Computed values

* gallium antimonide, Sb vacancy defect, charge +1, atom: Sb with 4 Ga at 2.61 to 2.69 Å, 4.4 Å from the defect: r2SCAN ΔSCF (remark: such values missed their lab check, which had only other elements; one k-point can split like atoms by about 0.3 eV) Sb 3d XPS chemical shift relative to the defect-free host 0.27 eV, initial-state contribution to the Sb 3d core-level shift relative to the perfect crystal 0.29 eV, final-state contribution to the Sb 3d core-level shift relative to the perfect crystal -0.02 eV